RPBE on rescaled r2SCAN geometries predicts that a freestanding (001) thin film (t = 0.71 nm) of orthorhombic titanium disilicide (Cmcm) (4-atomic-layer-thick film) (remark: not checked against measurements) has a formation energy per atom relative to the parent bulk crystal at 0 K of 0.370 eV per atom and an energy relative to bulk, normalised to the nominal surface area (T = 0 K) of 1.46 J/m^2.